Calculated properties

BaInAlTe4(1 0 1) slab (P4/nbm, No. 125), 8.1 Å thick film | r²SCAN | surface energy γ 0.4 J/m^2
Fe2CoPt3(0 1 0) slab (Cmmm, No. 65), 11.4 Å thick film | r²SCAN | surface energy γ 2.2 J/m^2
SrNi5P2 (Immm), (100) surface, 9.1 Å film | optPBE-vdW (remark: doubtful: it includes the strain energy of another functional's geometry) | surface energy γ 1.2 J/m^2
ordered In0.5Al0.5Sb(1 0 0) slab (P-4m2, No. 115), 20.2 Å thick film | HSE | surface energy γ 0.5 J/m^2
KAg3Te2 (C2/m), (110) surface, 13.0 Å film | GGA-PBEsol | surface energy γ 0.3 J/m^2
Co3PdNi(0 0 1) slab (Cmcm, No. 63), 4.0 Å thick film | r²SCAN | surface energy γ 1.9 J/m^2
CoPd3Ni4(1 0 0) slab (I4/mmm, No. 139), 9.2 Å thick film | SevenNet-l3i5 (machine-learned potential) | surface energy γ 1.7 J/m^2
IrGe (Pnma), (100) surface, 8.3 Å film | SOGGA (remark: doubtful: it includes the strain energy of another functional's geometry) | surface energy γ 2.5 J/m^2
BaCu2P2(1 0 0) slab (P4/nmm, No. 129), 4.2 Å thick film | r²SCAN | surface energy γ 0.7 J/m^2
Pt3Ni(1 1 0) slab (Pmmm, No. 47), 6.6 Å thick film | PET-OMat-S (machine-learned potential) | surface energy γ 1.6 J/m^2
Au3Ag3In2(11-20) slab (P3m1, No. 156), 5.9 Å thick film | WC (remark: doubtful: it includes the strain energy of another functional's geometry) | surface energy γ 1.0 J/m^2
IrPt2Sn4 (R-3m), (10-11) surface, 10.9 Å film | rev-vdW-DF2 (remark: doubtful: it includes the strain energy of another functional's geometry) | surface energy γ 1.0 J/m^2
ordered K0.4Li0.6Br(0 1 0) slab (C2/m, No. 12), 8.4 Å thick film | SCAN+rVV10 (remark: doubtful: it includes the strain energy of another functional's geometry) | surface energy γ 0.3 J/m^2
UB2C(0 0 1) slab (Pmma, No. 51), 4.1 Å thick film | GGA-PBEsol | surface energy γ 3.4 J/m^2
ordered Ti2Ge0.5Si0.5(1 0 1) slab (P4/mcc, No. 124), 5.8 Å thick film | DFT-LDA (remark: doubtful: it includes the strain energy of another functional's geometry) | surface energy γ 2.3 J/m^2
Sc2Pd3Au4 (C2/m), (001) surface, 8.0 Å film | r²SCAN | surface energy γ 1.4 J/m^2
MgZrPd2 (Fm-3m), (110) surface, 9.2 Å film | rVV10 (remark: doubtful: it includes the strain energy of another functional's geometry) | surface energy γ 1.5 J/m^2
PdTeI (P42/mmc), (001) surface, 5.6 Å film | DFT-LDA (remark: doubtful: it includes the strain energy of another functional's geometry) | surface energy γ 0.4 J/m^2
YPo(0 0 1) slab (Fm-3m, No. 225), 12.5 Å thick film | HSE (remark: doubtful: it includes the strain energy of another functional's geometry) | surface energy γ 0.1 J/m^2
monoclinic aluminum orthoniobate(1 1 0) slab, 7.2 Å thick film | rVV10 (remark: doubtful: it includes the strain energy of another functional's geometry) | surface energy γ 0.9 J/m^2
HfTiAuN(0 0 1) slab (Cmcm, No. 63), 8.6 Å thick film | GGA-PBEsol | surface energy γ 1.9 J/m^2
ZrTa5Mo6 (Immm), (001) surface, 13.6 Å film | BLYP (remark: doubtful: it includes the strain energy of another functional's geometry) | surface energy γ 2.2 J/m^2
PdNi2Al3 (P4/mmm), (110) surface, 4.1 Å film | MACE-MPA-0 (machine-learned potential) | surface energy γ 1.5 J/m^2
KBiSTe(11-20) slab (R3m, No. 160), 4.3 Å thick film | SG4 (remark: doubtful: it includes the strain energy of another functional's geometry) | surface energy γ 0.2 J/m^2
PbTe (P63/mmc), (11-20) surface, 13.5 Å film | DFT-LDA (remark: doubtful: it includes the strain energy of another functional's geometry) | surface energy γ 0.5 J/m^2
AuSn2Bi (R-3m), (11-20) surface, 6.4 Å film | r²SCAN | surface energy γ 0.5 J/m^2
Sc3Ir2Ni(1 0 1) slab (P4/mmm, No. 123), 12.0 Å thick film | r²SCAN-L (remark: doubtful: it includes the strain energy of another functional's geometry) | surface energy γ 2.0 J/m^2
NbRuGe(11-20) slab (P-6m2, No. 187), 10.6 Å thick film | r²SCAN+D3(BJ)+SOC | surface energy γ 2.8 J/m^2
ordered GaP0.75Sb0.25(1 0 0) slab (I-42m, No. 121), 5.6 Å thick film | GGA-PBEsol (remark: doubtful: the cells may differ in a second way, such as a distortion that only some of them made, so their differences needn't come from the stated change) | surface energy γ 0.9 J/m^2
Ba2MgS2I2(1 0 0) slab (I4/mmm, No. 139), 9.9 Å thick film | GGA-PBEsol | surface energy γ 0.4 J/m^2
Ag3Cu(1 0 0) slab (P4/nmm, No. 129), 5.7 Å thick film | r²SCAN | surface energy γ 1.1 J/m^2
Mg6Pt2Ag(10-11) slab (P-3m1, No. 164), 14.4 Å thick film | GGA-PBEsol | surface energy γ 0.9 J/m^2